Relaxed structures from a DFT study of interstitial In near the interface of amorphous HfO2 on amorphous In3GaZn2O8

They can include metastable forms and reference structures, such as a clean host or a free molecule. Learned potentials proposed many of the starting structures, and made any amorphous part.

A periodic cell (Ga10Hf40In31O160Zn20, charge +2, net moment 1 μB), relaxed in HSE06:
261
Lattice="11 0 0 0 11 0 0 0 26.6804" pbc="T T T"
O 5.218 3.383 0.016
In 1.718 9.275 0.182
O 4.333 5.888 0.318
O 5.008 0.022 0.534
Ga 0.821 4.091 0.753
O 3.456 8.364 0.777
In 9.593 1.857 0.921
O 10.492 5.425 1.01
O 0.462 7.786 1.04
Zn 5.008 1.835 1.153
O 7.046 5.428 1.399
Zn 6.903 7.497 1.469
O 7.388 9.71 1.489
O 8.899 7.407 1.643
In 9.573 9.478 1.771
O 0.676 10.212 1.832
In 1.893 0.939 1.927
O 0.609 2.6 1.922
O 1.942 5.128 1.934
Zn 5.784 4.157 2.061
In 3.641 6.613 2.089
In 4.774 9.61 2.051
Zn 7.175 0.464 2.309
Ga 0.651 6.471 2.296
O 6.448 2.338 2.444
In 8.856 5.278 2.374
O 9.213 0.467 2.476
O 3.529 2.143 2.491
O 9.151 3.231 2.747
O 5.339 7.708 2.779
O 3.047 10.478 3.061
Zn 3.051 3.873 3.158
O 4.609 5.077 3.321
O 2.018 7.354 3.351
In 1.419 9.318 3.649
O 5.666 10.835 3.594
Zn 7.662 2.511 3.93
In 10.976 3.155 3.95
O 10.69 6.122 3.85
O 10.2 9.153 3.884
Zn 4.1 0.951 4.064
O 7.975 5.687 4.24
O 0.655 1.14 4.322
In 9.842 0.134 4.55
O 1.808 4.122 4.644
In 9.127 7.479 4.63
In 5.646 6.581 4.656
O 7.926 0.723 4.91
O 7.169 8.126 4.878
In 1.581 6.18 5.197
In 6.548 9.984 5.302
O 3.634 6.975 5.52
O 9.834 3.671 5.572
O 3.289 1.683 5.652
O 7.092 3.14 5.694
O 1.773 9.376 5.748
Ga 8.12 4.687 5.819
In 1.576 0.627 6.248
O 6.346 5.574 6.329
O 4.663 9.752 6.316
In 2.548 3.522 6.549
O 9.95 7.733 6.523
Ga 3.323 8.478 6.504
O 10.567 10.938 6.579
In 7.599 1.432 6.923
Zn 5.626 3.613 6.96
Zn 0.23 9.058 7.001
O 1.166 5.307 7.121
O 7.492 10.344 7.163
O 5.572 1.59 7.421
Ga 4.477 0.132 7.547
O 8.833 5.195 7.467
In 10.534 3.853 7.602
O 3.994 4.371 7.602
O 1.157 2.392 7.684
O 2.697 0.14 7.995
O 9.157 2.214 8.01
Ga 9.179 6.92 7.955
Zn 6.292 6.048 8.161
O 2.731 8.054 8.198
In 10.071 0.361 8.596
Zn 1.588 6.484 8.716
O 7.58 7.469 8.732
O 6.392 4.057 8.866
O 0.389 9.655 8.865
In 7.064 9.56 9.022
O 10.53 6.879 9.239
O 5.115 10.425 9.2
Zn 2.091 1.805 9.371
Zn 5.582 1.364 9.645
In 2.462 9.642 9.598
O 7.432 1.239 9.717
In 8.1 3.331 9.746
In 4.375 4.387 9.678
O 10.105 4.147 9.752
O 5.266 6.379 9.838
O 8.998 9.942 9.795
O 3.994 2.349 9.867
O 2.628 5.602 10.179
Ga 10.51 8.677 10.286
O 10.447 1.137 10.47
Ga 9.848 5.817 10.747
O 2.269 0.365 10.757
O 1.35 8.054 10.78
In 7.005 6.979 10.979
O 1.672 2.907 11.149
O 8.053 5.208 11.146
In 3.732 7.126 11.123
O 6.611 9.016 11.058
In 8.559 0.541 11.313
O 9.199 7.578 11.278
O 3.672 9.126 11.373
In 10.644 2.954 11.594
Ga 5.226 10.025 11.696
O 8.557 2.659 11.782
Zn 0.722 0.3 11.861
In 3.527 1.841 11.901
O 4.075 4.051 12.021
O 5.434 0.834 12.091
In 2.031 4.741 12.07
O 10.739 9.632 12.105
O 10.888 5.159 12.153
O 5.402 6.727 12.524
In 1.269 8.27 12.839
Zn 8.061 4.167 12.907
O 7.989 10.605 13.018
O 2.609 6.555 13.113
In 9.089 8.718 13.068
O 10.834 1.448 13.162
Ga 4.978 5.066 13.243
O 2.655 0.969 13.571
O 5.215 9.822 13.659
O 6.39 4.059 13.771
O 1.26 3.873 13.912
O 10.663 7.411 13.858
Zn 5.865 7.975 14.012
O 7.717 7.639 14.056
Hf 6.391 0.396 14.26
O 9.211 4.524 14.418
Hf 10.975 5.503 14.368
Zn 3.375 10.338 14.373
O 2.256 8.727 14.624
Hf 1.223 1.99 14.691
Zn 9.837 0.695 14.771
O 4.325 5.278 14.974
O 5.222 1.901 15.077
Hf 3.133 6.965 15.345
O 8.099 0.431 15.39
O 0.536 10.916 15.396
Zn 8.305 6.698 15.583
O 10.489 2.419 15.674
O 4.886 7.96 15.68
Hf 5.837 3.886 15.76
O 1.491 5.86 15.797
O 2.486 2.359 16.231
O 10.014 5.916 16.24
O 5.872 10.743 16.167
O 3.137 10.691 16.307
O 7.493 2.784 16.371
O 6.953 5.437 16.382
Hf 9.268 3.831 16.45
Hf 1.386 9.71 16.721
Hf 4.347 1.21 16.849
O 7.649 7.936 17.049
O 2.459 7.802 17.221
Hf 5.817 8.918 17.213
Hf 7.799 0.914 17.333
O 4.689 3.378 17.327
O 10.797 8.275 17.381
O 0.145 4.109 17.603
Hf 0.649 6.397 17.627
O 9.484 10.69 17.67
Hf 2.021 3.313 17.909
O 9.256 2.088 18.233
O 8.642 4.652 18.216
O 5.95 1.264 18.32
Hf 9.048 8.809 18.343
Hf 7.088 6.012 18.35
O 5.319 7.385 18.44
O 4.508 9.889 18.531
O 7.227 10.024 18.512
O 1.299 10.668 18.491
O 3.374 1.894 18.68
O 2.192 5.178 18.706
O 0.911 2.136 19.128
Hf 10.495 0.573 19.236
O 5.987 4.804 19.33
Hf 10.061 3.692 19.442
Hf 3.663 8.154 19.447
Hf 5.244 2.997 19.451
O 10.705 5.896 19.5
O 8.354 7.192 19.487
O 1.551 7.741 19.766
O 10.029 9.494 19.996
Hf 5.897 10.71 20.025
Hf 2.505 0.698 20.104
O 6.835 2.443 20.501
Hf 1.548 5.796 20.633
O 4.523 1.048 20.733
O 9.84 1.957 20.696
O 8.73 4.521 20.742
O 3.65 6.552 20.679
O 2.731 9.742 20.767
O 5.072 9.033 20.916
O 0.645 0.206 21.008
O 0.496 4.008 21.031
Hf 9.314 6.367 21.133
O 4.331 3.701 21.18
Hf 0.722 9.091 21.192
O 7.328 10.66 21.364
O 2.31 1.95 21.726
O 0.12 6.996 21.879
Hf 7.474 3.51 21.979
Hf 0.324 2.171 22.074
O 8.043 7.633 22.078
Hf 4.398 5.5 22.267
O 6.42 5.242 22.384
O 2.257 5.635 22.543
Hf 3.897 9.165 22.608
Hf 8.225 9.544 22.636
Hf 4.158 2.168 22.669
O 1.97 8.563 22.827
O 10.237 9.431 22.783
O 4.205 0.053 23.135
O 8.871 5.415 23.087
O 6.199 2.379 23.261
O 8.897 2.654 23.255
O 4.81 7.414 23.29
O 0.622 0.706 23.719
O 4.058 4.059 23.68
O 0.419 3.274 23.82
Hf 7.262 6.628 23.777
Hf 1.345 6.871 23.818
O 7.3 8.682 24.247
O 8.621 10.941 24.215
Hf 9.716 4.239 24.533
Hf 7.556 1.712 24.644
O 3.227 1.853 24.588
Hf 10.511 10.295 24.662
O 6.126 0.231 24.949
O 10.933 5.935 24.948
O 3.691 9.229 24.874
O 5.752 5.831 24.984
O 2.818 6.331 25.042
O 0.555 8.539 25.207
Hf 4.118 0.139 25.268
Hf 1.175 1.942 25.259
O 8.034 3.518 25.473
O 8.404 6.274 25.494
Hf 3.849 4.413 25.64
Hf 4.507 7.443 25.587
Hf 7.281 9.923 26.069
O 10.83 0.628 26.169
O 10.589 3.184 26.227
O 9.286 9.182 26.223
O 2.161 3.554 26.282
Zn 6.872 4.831 26.258
Hf 10.012 7.169 26.352
O 2.365 0.338 26.51
O 6.066 8.324 26.529
O 7.947 0.973 26.598

A periodic cell (Ga10Hf40In30O160Zn20), relaxed in r2SCAN:
260
Lattice="11 0 0 0 11 0 0 0 26.6804" pbc="T T T"
In 1.717 9.281 0.223
O 4.347 5.754 0.301
O 4.977 0.009 0.546
Ga 0.822 4.096 0.709
O 3.439 8.275 0.778
In 9.578 1.86 0.941
O 10.485 5.4 0.963
Zn 4.955 1.871 1.091
O 0.467 7.753 1.078
O 7.014 5.353 1.423
Zn 6.905 7.453 1.45
O 7.391 9.648 1.477
O 8.877 7.371 1.636
In 9.589 9.44 1.806
O 0.532 2.671 1.899
O 1.941 5.08 1.945
O 0.693 10.153 1.9
In 4.777 9.535 2.016
In 3.649 6.516 2.068
Zn 7.177 0.44 2.216
In 1.722 0.948 2.207
Ga 0.664 6.432 2.337
O 3.463 2.14 2.43
Zn 5.907 4.13 2.356
In 8.868 5.273 2.388
O 9.199 0.437 2.485
O 6.336 2.279 2.518
O 9.057 3.2 2.777
O 5.343 7.626 2.76
O 3.054 10.396 3.114
Zn 3.011 3.831 3.226
O 4.577 5.024 3.399
O 2.046 7.229 3.432
O 5.729 10.761 3.522
O 10.557 6.014 3.747
In 1.468 9.227 3.795
Zn 4.217 0.93 3.868
O 10.252 9.123 3.907
Zn 7.646 2.382 3.986
In 10.927 3.247 3.963
O 0.67 1.249 4.148
O 7.886 5.66 4.245
In 9.942 0.173 4.581
O 1.801 4.131 4.74
In 5.723 6.559 4.66
In 9.144 7.447 4.653
O 7.183 8.129 4.859
O 7.955 0.662 4.962
In 6.536 9.982 5.321
In 1.843 6.24 5.409
O 3.575 1.667 5.489
O 9.839 3.765 5.62
O 7.122 3.062 5.729
O 3.859 6.945 5.672
Ga 8.085 4.652 5.843
O 1.694 8.595 5.838
O 4.532 9.846 6.204
O 6.304 5.478 6.339
In 2.374 3.047 6.494
O 9.88 7.859 6.527
O 10.396 10.907 6.57
Ga 3.436 8.433 6.655
Ga 4.107 0.534 6.872
Zn 5.554 3.549 6.868
In 7.675 1.326 7.046
Zn 0.216 9.203 6.998
O 1.097 5.548 7.218
O 7.329 10.266 7.213
O 5.576 1.515 7.397
O 3.817 4.077 7.49
O 8.763 5.321 7.468
In 10.523 4.074 7.662
O 0.977 2.52 7.942
O 2.747 0.448 8.039
Ga 9.135 7.063 7.955
O 9.152 2.343 8.055
Zn 6.434 6.011 8.152
In 10.604 0.714 8.441
O 3.033 8.074 8.434
O 6.371 4.039 8.776
O 7.547 7.528 8.78
Zn 1.488 6.644 8.852
O 0.595 9.761 8.863
In 7.091 9.642 9.146
O 10.485 6.999 9.223
Zn 5.445 1.237 9.392
Zn 2.195 1.95 9.449
In 4.355 4.396 9.544
In 2.701 9.909 9.518
O 7.341 1.162 9.638
O 5.009 10.323 9.646
In 8.056 3.334 9.736
O 9.117 9.984 9.728
O 10.079 4.266 9.78
O 5.322 6.351 9.766
O 4.08 2.402 9.958
O 2.66 5.593 10.133
Ga 10.58 8.79 10.236
O 10.544 1.217 10.438
In 3.733 7.305 10.704
O 1.375 7.92 10.72
O 2.375 0.466 10.838
Ga 9.838 5.911 10.774
In 7.004 7.017 11.046
In 8.642 0.536 11.178
O 1.704 2.98 11.187
O 8.032 5.234 11.156
O 6.678 9.047 11.208
O 9.212 7.637 11.289
In 10.662 3.036 11.584
O 3.553 9.116 11.615
Ga 5.175 10.089 11.606
O 8.556 2.663 11.728
Zn 0.794 0.366 11.865
In 3.63 1.929 12
O 10.855 9.67 12.044
O 4.07 4.083 12.087
In 2.069 4.826 12.075
O 5.491 0.869 12.239
O 10.904 5.231 12.16
O 5.277 6.794 12.463
In 1.39 8.328 12.786
Zn 8.123 4.191 12.892
O 8.14 10.712 13.005
O 10.837 1.494 13.132
In 9.138 8.78 13.057
Ga 5.012 5.136 13.22
O 2.317 6.479 13.406
O 2.655 0.999 13.614
O 6.439 4.132 13.745
O 5.232 9.843 13.678
O 1.24 3.893 13.936
O 10.699 7.54 13.891
Zn 5.842 8.006 13.947
O 7.702 7.637 13.973
Hf 6.399 0.413 14.197
O 9.28 4.61 14.383
Hf 0.082 5.627 14.369
Zn 3.409 10.354 14.362
Zn 9.791 0.698 14.65
Hf 1.195 2.031 14.688
O 2.268 8.764 14.699
O 4.357 5.303 14.972
O 5.237 1.935 15.051
O 8.1 0.403 15.388
Hf 3.134 6.951 15.369
O 0.49 10.93 15.367
Zn 8.326 6.72 15.506
O 10.434 2.405 15.668
Hf 5.858 3.899 15.72
O 4.9 7.968 15.657
O 1.531 5.837 15.931
O 2.477 2.402 16.224
O 10.037 5.973 16.245
O 5.861 10.774 16.169
O 7.523 2.798 16.335
O 6.998 5.446 16.341
O 3.123 10.74 16.308
Hf 9.284 3.885 16.393
Hf 1.375 9.74 16.655
Hf 4.361 1.237 16.82
O 7.655 7.949 17.005
Hf 5.819 8.935 17.176
Hf 7.803 0.919 17.305
O 4.722 3.404 17.311
O 2.52 7.827 17.314
O 10.815 8.299 17.371
O 0.119 4.099 17.607
O 9.495 10.684 17.65
Hf 0.642 6.429 17.683
Hf 1.997 3.32 17.91
O 8.626 4.637 18.202
O 5.953 1.277 18.305
O 9.227 2.059 18.28
Hf 7.087 6.016 18.312
Hf 9.043 8.811 18.31
O 5.314 7.383 18.406
O 4.502 9.888 18.526
O 7.234 10.024 18.507
O 1.295 10.668 18.471
O 3.372 1.907 18.666
O 2.186 5.166 18.745
O 0.892 2.125 19.126
Hf 10.481 0.553 19.235
O 5.989 4.825 19.332
Hf 3.594 8.137 19.328
Hf 5.246 3.007 19.418
Hf 10.032 3.665 19.433
O 10.671 5.863 19.513
O 8.345 7.186 19.465
O 1.469 7.705 19.735
O 10.008 9.478 19.991
Hf 5.909 10.7 20.021
Hf 2.507 0.665 20.062
O 6.822 2.437 20.502
Hf 1.519 5.771 20.647
O 4.518 1.028 20.718
O 9.828 1.932 20.725
O 8.711 4.5 20.742
O 3.62 6.592 20.656
O 2.724 9.69 20.716
O 5.109 9.049 20.924
O 0.649 0.173 21.005
O 0.484 3.985 21.041
O 4.292 3.69 21.127
Hf 9.286 6.352 21.125
Hf 0.703 9.069 21.181
O 7.349 10.681 21.37
O 2.305 1.919 21.7
O 0.087 6.978 21.892
Hf 7.476 3.476 21.99
Hf 0.33 2.141 22.076
O 8.02 7.622 22.077
Hf 4.398 5.49 22.194
O 6.412 5.207 22.374
O 2.258 5.636 22.54
Hf 4.144 2.142 22.635
Hf 3.904 9.129 22.566
Hf 8.201 9.535 22.648
O 1.956 8.555 22.814
O 10.211 9.419 22.79
O 4.178 0.022 23.117
O 8.858 5.385 23.094
O 6.177 2.352 23.262
O 8.871 2.614 23.289
O 4.799 7.369 23.281
O 4.038 4.052 23.608
O 0.608 0.669 23.737
O 0.424 3.241 23.814
Hf 7.258 6.594 23.79
Hf 1.338 6.865 23.823
O 7.27 8.654 24.257
O 8.589 10.923 24.262
Hf 9.723 4.195 24.529
O 3.217 1.85 24.558
Hf 7.502 1.709 24.69
Hf 10.489 10.261 24.683
O 10.926 5.904 24.933
O 3.709 9.187 24.874
O 6.106 0.19 24.956
O 5.757 5.784 24.98
O 2.793 6.303 25.052
O 0.552 8.508 25.223
Hf 4.091 0.113 25.259
Hf 1.173 1.878 25.292
O 8.046 3.505 25.514
O 8.389 6.289 25.508
Hf 3.86 4.311 25.575
Hf 4.487 7.377 25.568
Hf 7.266 9.877 26.067
O 10.793 0.582 26.206
O 10.59 3.141 26.198
O 9.277 9.152 26.233
O 2.163 3.522 26.267
Zn 6.784 4.729 26.298
O 5.28 3.175 26.406
Hf 10.018 7.134 26.353
O 2.336 0.305 26.461
O 6.03 8.284 26.543
O 7.885 0.96 26.666
